First-principles data

formula & space group & system & method & result & expt. \\
\hline
stishovite (silica) & - & - & PBE & mh* (harmonic average over directions) 1.273 m_0 & - \\
MoTaCN & P3m1 & - & PBEsol & electronic density of states near the Fermi level (within about 0.2 eV) 0.400 states/eV per atom; Fermi velocity averaged over the Fermi surface 3.305 10⁵ m/s; isotropically averaged Drude plasma energy 3.752 eV; in-plane Drude plasma frequency 3.801 eV; Drude plasma energy ħω_p along the c axis 3.651 eV; ρ0λ averaged over transport directions 13.87 10⁻¹⁶ Ω m² & - \\
AlC2Nb & No. 156 & - & r²SCAN & electronic density of states near the Fermi level (within about 0.2 eV) 0.112 states/eV per atom; Voigt–Reuss–Hill shear modulus 59.11 GPa; Hill-averaged Young's modulus 155.8 GPa; elastic stiffness coefficient c11 309.6 GPa; elastic stiffness coefficient c12 190.0 GPa; elastic stiffness coefficient c13 136.0 GPa & - \\
AgMgP & No. 216 & - & PBEsol & electronic density of states near the Fermi level (within about 0.2 eV) 0.051 states/eV per atom; elastic stiffness coefficient c11 82.99 GPa; elastic stiffness coefficient c12 83.31 GPa; elastic stiffness coefficient c44 31.94 GPa & - \\
A15 IrNb3 & - & - & CHGNet 0.3.0 (machine-learned potential) & minimum optical phonon frequency ω_min at the Γ point (imaginary modes negative) 62.75 1/cm & - \\
cubic aluminum arsenide & - & +3% uniaxial strain along [001] & LDA & calculated minimum direct band gap 1.922 eV & unstrained AlAs (zincblende, F-43m): smallest direct gap 3.03 eV (300 K, excitonic gap, high impurity content, photoluminescence) \\
B2NP & No. 115 & - & GFN1-xTB (tight binding) & calculated minimum direct band gap 3.228 eV & - \\
AlB2-type yttrium diboride & - & at 4 GPa & r²SCAN & calculated band-gap energy 0.0 eV & YB2 (P6/mmm) at ambient pressure: band gap 0 eV (metallic, no gap) \\